Computed values

monoclinic As6 Co1 Pd1 (space group C2/m), P replacing As (site 3 of 4), 1/24 substitution by OFR2 → density of states within about 0.4 eV of the Fermi level 0.399 states/eV per atom
Zn6S5Se (space group P31m), (10-10) surface, 17.2 Å film by r2SCAN → theoretical smallest direct gap 2.825 eV
tetragonal Ba1 Fe4 Se8 Sr1 (space group P4/m) by r2SCAN (remark: not the ground state) → volume 25.0 Å³/atom
beta-As2Te3, Bi replacing As, 1/14 substitution by rVV10 → theoretical gap between filled and empty levels 0.196 eV
rhombohedral C3 Nb1 Ta2 Ti1 (space group R3m) by mBEEF → density of states within about 0.4 eV of the Fermi level 0.464 states/eV per atom
tetragonal B2 Ca1 Co2 N1 (space group I4/mmm), Se replacing N, 1/5 substitution by PBEsol → density of states within about 0.4 eV of the Fermi level 0.697 states/eV per atom, spin polarisation near the Fermi level -5.25 %, net spin moment of the cell 0.414 μB, largest spin moment on one atom 0.100 μB
orthorhombic K1 Na2 P1 (space group Pmmn) by r²SCAN+D3(BJ) → formation energy -0.44 eV/atom
Cs2NaBiCl6 (space group Fm-3m), S substituting for Cl, 1 in 18 by HSE06 (remark: doubtful: the cell's symmetry or starting geometry may have kept it from a lower structure) → theoretical gap between filled and empty levels 0.000 eV
tetragonal Ba1 P1 Pd1(110) surface (space group I41md), film thickness 12.4 Å by HSE06 → work function 3.04 eV
rhombohedral Cd1 Se1 Sn1 Te1 (space group R3m) by rev-vdW-DF2 → lowest optical phonon at the zone centre (negative if imaginary) 23.90 cm⁻¹
tetragonal Nd1 Sb1 Te1(001) surface (space group P4/nmm), film thickness 9.2 Å by r2SCAN → largest spin moment on one atom 2.802 μB
hexagonal Fe3 Pt1(0001) surface (space group P63/mmc), film thickness 6.4 Å by PBEsol+DMFT → largest lasting moment of a d shell in the paramagnet 2.539 μB, largest instantaneous moment of a d shell 2.781 μB
tetragonal Al2 Ga1 In1 N4 (space group I-4), neutral In-on-Ga antisite defect, cell size N_atoms = 32 by r2SCAN → mean outward shift of the defect site's first shell of neighbours 0.142 Å, largest shift of a host atom 0.144 Å
monoclinic Ga3 Pd1 Sn1 (space group P21/m) by HSE06 → density of states within about 0.2 eV of the Fermi level 0.280 states/eV per atom
trigonal As4 Ga1 In5 P2 (space group P3m1), Si replacing Ga, 1/4 substitution by HSE06 (remark: doubtful) → net spin moment of the cell 0.000 μB, largest spin moment on one atom 0.000 μB
orthorhombic B4 Mn2 Ta1 (space group Immm) by r2SCAN → net magnetic moment 0.63 μB/atom